First-principles data

crystal & space group & case & theory & remark & result \\
\hline
hexagonal TmH$_{3}$ (thulium trihydride) & P6$_{3}$/mmc, #194 & Tm-site Sr, substitution level 1/6 & r2SCAN & - & spin polarisation in the vicinity of the Fermi level -29.91 %; net magnetic moment of the simulation cell (spin only) 9.213 Bohr magnetons; largest single-site spin moment (m$_{max}$) 1.835 Bohr magnetons \\
Ca6VO8 & Fm-3m & Y substituting for Ca, 1 in 12 & OFR2 & - & spin polarisation in the vicinity of the Fermi level 99.87 %; net magnetic moment of the simulation cell (spin only) 3 Bohr magnetons; largest single-site spin moment (m$_{max}$) 1.350 Bohr magnetons \\
rhombohedral TiGaF$_{6}$ & R$\bar{3}$, #148 & - & r2SCAN & - & spin polarisation in the vicinity of the Fermi level 100 %; largest single-site spin moment (m$_{max}$) 0.791 Bohr magnetons \\
tetragonal MnPd$_{12}$Au$_{3}$ & P4/mmm, #123 & - & r²SCAN+rVV10 & doubtful & spin polarisation in the vicinity of the Fermi level -10.41 % \\
cubic Sr$_{2}$FeNiO$_{6}$ & Fm$\bar{3}$m, #225 & - & vdW-DF & doubtful & spin polarisation in the vicinity of the Fermi level -23.42 % \\
orthorhombic Pb$_{2}$FeNbO$_{6}$ & Amm2, #38 & neutral O self-interstitial, supercell size: 30 atoms & PBEsol & not the ground state; doubtful & spin polarisation in the vicinity of the Fermi level -16.98 %; net magnetic moment of the simulation cell (spin only) 12.08 Bohr magnetons \\
PrNiGe2 & Cmcm & - & PBEsol & - & spin polarisation in the vicinity of the Fermi level 83.75 %; largest single-site spin moment (m$_{max}$) 1.873 Bohr magnetons \\
tetragonal Pd$_{2}$NiAu & P4/mmm, #123 & Au-site Zn, substitution level 1/8 & r2SCAN & doubtful: the average over energy may be far from the value at the Fermi level itself, and can even change the other way & spin polarisation in the vicinity of the Fermi level -60.32 % \\
tetragonal Mn$_{2}$Au$_{3}$Al (110) & P4mm, #99 & 7.1 Å thick layer & HSE06 & doubtful & spin polarisation in the vicinity of the Fermi level 0.06 % \\
tetragonal CaCoSb$_{2}$ & P4/nmm, #129 & Co-site Au, substitution level 1/8 & PBEsol & - & spin polarisation in the vicinity of the Fermi level -6.50 %; largest single-site spin moment (m$_{max}$) 0.815 Bohr magnetons \\
cubic DyTl$_{3}$ & Pm$\bar{3}$m, #221 & - & PBEsol & doubtful & spin polarisation in the vicinity of the Fermi level -73.25 % \\
CaIrO3 & Cmcm & (110) surface, 9.0 Å film & GAM & - & spin polarisation in the vicinity of the Fermi level 0.23 % \\
MnAu12Cu3 & P4/mmm & - & r2SCAN & - & spin polarisation in the vicinity of the Fermi level -6.24 %; largest single-site spin moment (m$_{max}$) 4.472 Bohr magnetons \\
MnAu2Ga & Fm-3m & (110) surface, 4.5 Å film & optPBE-vdW & doubtful & spin polarisation in the vicinity of the Fermi level -8.68 % \\
tetragonal Co$_{2}$AgCu (100) & I4/mmm, #139 & 3.6 Å thick layer & HSE06 & doubtful & spin polarisation in the vicinity of the Fermi level 5.87 % \\
cubic ScHfMn$_{4}$ & F$\bar{4}$3m, #216 & - & PBEsol & doubtful: the average over energy may be far from the value at the Fermi level itself, and can even change the other way & spin polarisation in the vicinity of the Fermi level 23.14 % \\
rhombohedral V$_{3}$Mn$_{2}$Al$_{2}$ & R$\bar{3}$m, #166 & neutral Al vacancy, supercell size: 28 atoms & r2SCAN & doubtful: the cells may be in different spin or electronic states, so their differences needn't come from the stated change & spin polarisation in the vicinity of the Fermi level 22.06 %; net magnetic moment of the simulation cell (spin only) 8.915 Bohr magnetons \\
hexagonal EuPdP (11$\bar{2}$0) & P6$_{3}$/mmc, #194 & 6.2 Å thick layer & HSE12 & - & spin polarisation in the vicinity of the Fermi level 60.07 %; largest single-site spin moment (m$_{max}$) 6.912 Bohr magnetons \\
tetragonal SrLaNiO$_{4}$ (100) & I4mm, #107 & 9.5 Å thick layer & AM05 & doubtful & spin polarisation in the vicinity of the Fermi level -26.89 % \\
orthorhombic VSe$_{5}$ & Cmcm, #63 & 2D sheet, layer number N = 1 & MS-B86bl & - & spin polarisation in the vicinity of the Fermi level 41.01 %; largest single-site spin moment (m$_{max}$) 1.264 Bohr magnetons \\
cubic FeSi (iron monosilicide) & Pm$\bar{3}$m, #221 & Fe-site Ni, substitution level 1/16 & r2SCAN & - & spin polarisation in the vicinity of the Fermi level 20.65 %; net magnetic moment of the simulation cell (spin only) 2.13 Bohr magnetons; largest single-site spin moment (m$_{max}$) 0.493 Bohr magnetons \\
hexagonal Ca$_{5}$Ir$_{3}$O$_{12}$ & P$\bar{6}$2m, #189 & Ir-site Mn, substitution level 1/6 & r2SCAN & - & spin polarisation in the vicinity of the Fermi level 17.07 %; net magnetic moment of the simulation cell (spin only) 0.857 Bohr magnetons; largest single-site spin moment (m$_{max}$) 2.722 Bohr magnetons \\
tetragonal TiFe$_{2}$Al & P4/mmm, #123 & - & v2-sregTM & doubtful: the average over energy may be far from the value at the Fermi level itself, and can even change the other way & spin polarisation in the vicinity of the Fermi level -53.02 % \\
LaMnOTe2 & C2/m & - & mBEEF & not the ground state; doubtful: the average over energy may be far from the value at the Fermi level itself, and can even change the other way & spin polarisation in the vicinity of the Fermi level 69.65 % \\